First-principles data

monoclinic SrSbS2I (space group P2_1/m) by HISS => theoretical minimum vertical band gap 3.228 eV, reciprocal of the direction-averaged inverse hole effective mass 0.686 m₀
rhombohedral LiN3 (lithium azide) (space group R-3m), (11-20) slab, 4.9 Å film by HSE06 => theoretical minimum vertical band gap 5.120 eV
CsZnI3 (space group C2/m), (110) surface, 8.2 Å film by MS2 => theoretical minimum vertical band gap 3.921 eV
Ge2O3 (space group R-3), sheet, 1 layer by HSE06 => theoretical minimum vertical band gap 5.117 eV
cubic dimagnesium germanide, (111) slab, 14.7 Å film by WC => theoretical minimum vertical band gap 0.832 eV [experiment: bulk Mg2Ge (antifluorite, Fm-3m): smallest direct gap 1.64 eV (E0 transition at k = 0, tentative assignment, electroreflectance)]
hexagonal SrAgBi (space group P6_3mc), (11-20) slab, 9.8 Å film by HSE06 => theoretical minimum vertical band gap 0.403 eV
trigonal LaHfSbO6 (space group P312) by HSE06 => theoretical minimum vertical band gap 5.269 eV
orthorhombic InTaO4 (indium orthotantalate) (space group Cmmm), (100) slab, 16.9 Å film by r²SCAN+D3(BJ)-ATM => theoretical minimum vertical band gap 0.902 eV
tetragonal CdSn2Te3 (space group I4/mmm), (100) slab, 8.8 Å film by PBEsol (remark: doubtful: the gap is so narrow that the bands may be crossed or inverted) => theoretical minimum vertical band gap 0.089 eV
trigonal InGaAlAs3 (space group P3m1), (11-20) slab, 8.2 Å film by SCAN => theoretical minimum vertical band gap 1.505 eV
AuAsTe (space group Pca21) by HISS => theoretical minimum vertical band gap 0.938 eV
Cs5AuAs2 (space group R-3m), (11-20) surface, 6.1 Å film by HSE12 => theoretical minimum vertical band gap 0.426 eV